Calculated properties

[r²SCAN] SrWN3 (space group P1): elastic shear modulus = 60 GPa, E-modulus = 154 GPa
[r²SCAN] HgBiAs (space group P3m1): elastic shear modulus = 10 GPa, E-modulus = 25 GPa
[r2SCAN+rVV10] K7Al2Sb5 (space group P21/m): elastic shear modulus = 14 GPa, E-modulus = 35 GPa
[r²SCAN] CaRu2B2 (space group I4/mmm): elastic shear modulus = 48 GPa, E-modulus = 126 GPa
[r²SCAN] Ho2In (space group P63/mmc): elastic shear modulus = 32 GPa, E-modulus = 81 GPa
[r²SCAN] CoAl6Sn2 (space group P-62m): elastic shear modulus = 33 GPa, E-modulus = 86 GPa
[r²SCAN] Fe6Zn2C (space group Fm-3m): elastic shear modulus = 39 GPa, E-modulus = 107 GPa
[r²SCAN] KCa26O27 (space group Fm-3m): elastic shear modulus = 74 GPa, E-modulus = 182 GPa
[r2SCAN+rVV10] FeHg7As8P8 (space group P1): elastic shear modulus = 17 GPa, E-modulus = 44 GPa
[r2SCAN+rVV10] KYbSe2 (space group R-3m): elastic shear modulus = 23 GPa, E-modulus = 58 GPa
[r²SCAN] SrIr (space group Cmcm): elastic shear modulus = 26 GPa, E-modulus = 68 GPa
[r²SCAN] Gd2ZrN3 (space group P-3m1): elastic shear modulus = 135 GPa, E-modulus = 328 GPa
[r²SCAN] TiNi6Zn5 (space group Cmmm): elastic shear modulus = 68 GPa, E-modulus = 181 GPa
[r²SCAN] 4H hexagonal Ag: elastic shear modulus = 29 GPa, E-modulus = 80 GPa; vs experiment: Ag (Fm-3m): shear modulus = 30.3 GPa (293 K, isotropic aggregate); Ag (fcc, Fm-3m): Young's modulus = 76 GPa (annealed)
[r²SCAN] Rb3OF (space group C2/c): elastic shear modulus = 6 GPa, E-modulus = 15 GPa
[r2SCAN+rVV10] CdCl2-type NiCl2: elastic shear modulus = 18 GPa, E-modulus = 46 GPa